Calculated properties

According to rev-vdW-DF2, the band of the bend of OH bonded to Si (the higher in wavenumber of 2 such; one mode per cell) at the reacting site before the step O-Ru(C5H5)* + H2O + H2O → O-Ru(OH)* + CpH + H2O (earlier: RuCp2 binds at O-H and loses Cp as CpH) on alpha-cristobalite SiO2 (101) surface carrying 4.9 × 10¹⁴ single silanols/cm² (1.6 nm² cell) (remark: such values missed their lab check in r2SCAN+rVV10) has a vibrational frequency in the harmonic approximation of 1037 1/cm.